Simulation summary

InGaZnO4 with an amorphous structure, In atom (with a share of the trapped electrons; neighbours O at 2.19, 2.45 and 2.45 Å; nearest metal Ga at 2.81 Å; 2.55 Å from the defect) at an O vacancy holding one H (charge -1; as H on metal; the missing O was bonded to 1 Ga and 2 Zn; nearest metals Ga at 1.8 Å, Zn at 2.1 Å, In at 2.5 Å, Zn at 3.0 Å and Zn at 3.4 Å); HSE06 ΔSCF on r²SCAN geometries (remark: not checked against measurements; a learned potential made the glass; metals trap two of the electrons, and in HSE06 such forms are almost never as stable as charge +1; includes a lasting rearrangement of the glass; without the cell's charged background, about 0.2 eV higher per unit of positive charge); In 3d binding energy relative to the average for indium in the defect-free film: 0.42 eV